## amorphous SiC:H with a hydrogen content of 42 at.% (simulation cell Si40C44H60), reaction Si-C + HCl → Si-Cl + H-C of one molecule with one Si-C bond, at one 1.95 Å bond picked as typical, with the attacked Si bonded to 1 H and 3 C, and the leaving C to 4 Si at angles of 108°, 109° and 110° to the bond
PBE0-D3(BJ) on r2SCAN+rVV10 geometries results
remark: barely checked against measurements; the glass is a bond-switching model; probably about 0.2 eV too low, to judge by coupled cluster on molecules; the highest of 2 saddles; a higher saddle may lie on the way
ΔE‡ (relative to the separated gas molecule and glass): 2.81 eV
Ea (from the molecule's lowest state next to the bond): 2.20 eV

## clean GaSb(110), reaction H2O(g) → OH* + H* (dissociative adsorption; OH goes to the Ga atom and H to the Sb atom) at two bonded surface atoms (bare Ga and bare Sb), 1.58 nm² cell
rev-vdW-DF2//r2SCAN+rVV10 results
remark: r2SCAN+rVV10 missed its lab check on barriers
surface reaction barrier from the adsorbed reactant, E_act: 1.42 eV
apparent barrier referenced to separated reactants: 0.75 eV
energy barrier of the reverse step: 0.66 eV